DFT results

Formula & Space group & System & Functional & Remark & Result \\
\hline
Zr2O3 & P-4m2 & compare: mixture & RPBE & - & volume calculated with the RPBE functional 11.65 A^3/atom; energy of formation E_f at the RPBE level -2.866 eV/atom \\
calcium magnesium selenide (Ca3MgSe4) & #221 & compare: mixture & RPBE & - & volume calculated with the RPBE functional 26.21 A^3/atom; energy of formation E_f at the RPBE level -1.715 eV/atom \\
Pt3Rh6Se16 & P2/m & compare: mixture & RPBE & - & volume calculated with the RPBE functional 21.97 A^3/atom; energy of formation E_f at the RPBE level -0.297 eV/atom \\
intermetallic YIrAl2 & #63 & compare: mixture & RPBE & - & volume calculated with the RPBE functional 19.58 A^3/atom; energy of formation E_f at the RPBE level -0.846 eV/atom \\
Ti2BO & Cmcm & compare: mixture & RPBE & - & volume calculated with the RPBE functional 10.36 A^3/atom; energy of formation E_f at the RPBE level -1.572 eV/atom; maximum local magnetic moment (RPBE) 0.00 μB \\
calcium zinc oxide (Ca3ZnO4) & #217 & compare: mixture & RPBE & - & volume calculated with the RPBE functional 13.56 A^3/atom; energy of formation E_f at the RPBE level -2.319 eV/atom \\
hafnium titanium tantalum silicide (Hf15Ti47TaSi) & #6 & compare: mixture & RPBE & - & volume calculated with the RPBE functional 19.05 A^3/atom; energy of formation E_f at the RPBE level 0.004 eV/atom \\
intermetallic Tb6Mg23 & #225 & compare: mixture & RPBE & 4f levels left out & volume calculated with the RPBE functional 25.87 A^3/atom; energy of formation E_f at the RPBE level -0.055 eV/atom \\
Hf(CN2)2 & P42/mnm & compare: mixture & RPBE & - & volume calculated with the RPBE functional 17.82 A^3/atom; energy of formation E_f at the RPBE level -0.404 eV/atom \\
ScZr2VN4 & I4/mmm & compare: mixture & RPBE & - & volume calculated with the RPBE functional 11.54 A^3/atom; energy of formation E_f at the RPBE level -1.393 eV/atom; maximum local magnetic moment (RPBE) 1.56 μB \\
Cs4Zr12C9O6 & P-3 & compare: mixture & RPBE & - & volume calculated with the RPBE functional 27.44 A^3/atom; energy of formation E_f at the RPBE level -1.409 eV/atom \\
titanium gallium tin carbide (Ti2GaSnC) & #160 & compare: mixture & RPBE & - & volume calculated with the RPBE functional 16.58 A^3/atom; energy of formation E_f at the RPBE level -0.537 eV/atom \\
nickel zirconium antimonide (Ni2ZrSb) & #194 & compare: mixture & RPBE & - & volume calculated with the RPBE functional 16.52 A^3/atom; energy of formation E_f at the RPBE level -0.536 eV/atom \\
intermetallic MgZr2Nb2Al5 & #166 & compare: mixture & RPBE & - & volume calculated with the RPBE functional 18.26 A^3/atom; energy of formation E_f at the RPBE level -0.356 eV/atom \\
intermetallic ZrRh3Au2 & #164 & compare: mixture & RPBE & - & volume calculated with the RPBE functional 16.69 A^3/atom; energy of formation E_f at the RPBE level -0.426 eV/atom \\